Computed values

Task: estimate the DFT (LDA) result for Ga4TeSeS2 (Pm, #6) (remark: doubtful: it includes the strain energy of another functional's geometry).
Answer: ΔE_mix vs. Pmn21 Ga2SeS and Pmn21 Ga2TeS 6.631 meV atom⁻¹